## amorphous InGaZnO_x (In/Ga/Zn molar ratio 1/2/1), O atom (neighbours Ga at 1.80 Å (which has 4 O), Ga at 1.83 Å (4 O), Zn at 1.94 Å (4 O)), defect-free, quenched sample 5, 1 eV broadening, energy scale calibrated to ZnO's measured peak
r²SCAN with half a core hole results
remark: such values missed their lab check; a learned potential made the glass
rising-edge energy at 0.25 Mb in the O K-edge absorption spectrum: 532.69 eV
normalized first moment of the O K-edge XAS spectrum over 528–548 eV: 539.48 eV
oxygen K-edge absorption peak energy (1st of 3 peaks): 536.4 eV
position of the 2nd of 3 oxygen K-edge absorption peaks: 538.3 eV
energy position of peak 3 of 3 in the O K-edge absorption spectrum: 541.2 eV

## amorphous InGaZnO_x (In/Ga/Zn molar ratio 10/1/1), O atom (neighbours Zn at 2.03 Å (which has 5 O), In at 2.11 Å (5 O), In at 2.16 Å (6 O), In at 2.28 Å (7 O)), defect-free, quenched sample 6, 1 eV broadening, energy scale calibrated to ZnO's measured peak
r²SCAN with a full core hole results
remark: such values missed their lab check; a learned potential made the glass
rising-edge energy at 0.25 Mb in the O K-edge absorption spectrum: 531.37 eV
normalized first moment of the O K-edge XAS spectrum over 528–548 eV: 538.62 eV
oxygen K-edge absorption peak energy (1st of 3 peaks): 534.0 eV
position of the 2nd of 3 oxygen K-edge absorption peaks: 538.3 eV
energy position of peak 3 of 3 in the O K-edge absorption spectrum: 545.6 eV